DFT results

Task: estimate the PET-OMat-S (machine-learned potential) result for the (001) surface of Ge (space group P43212) (3.6 Å film, hydrogen-capped).
Answer: surface energy γ relative to the bulk crystal and gas-phase H2 0.233 J m-2

Task: estimate the DFT-r2SCAN result for a (11-20)-oriented surface of wurtzite SiGe (d_slab = 9.9 Å, hydrogen termination).
Answer: surface energy γ relative to the bulk crystal and gas-phase H2 0.245 J m-2

Q: What does DFT-PBE give for a (110)-oriented surface of C (space group #227) (d_slab = 12.6 Å, hydrogen termination)?
A: The surface energy γ relative to the bulk crystal and gas-phase H2 is -0.807 J m-2.

Task: estimate the PET-OMat-S (machine-learned potential) result for the (10-10) surface of hexagonal diamond Si (space group P63/mmc) (13.3 Å film, hydrogen-capped).
Answer: surface energy γ relative to the bulk crystal and gas-phase H2 0.083 J m-2

Q: What does MACE-MPA-0+D3(BJ) (machine-learned potential) give for a (10-10)-oriented surface of 2H-SiC (space group #186) (d_slab = 8.0 Å, hydrogen termination)?
A: The surface energy γ relative to the bulk crystal and gas-phase H2 is -0.067 J m-2.

Q: What does PET-OMat-S (machine-learned potential) give for the (0001) surface of SnGe (space group R-3m) (14.4 Å film, hydrogen-capped)?
A: The surface energy γ relative to the bulk crystal and gas-phase H2 is 0.360 J m-2.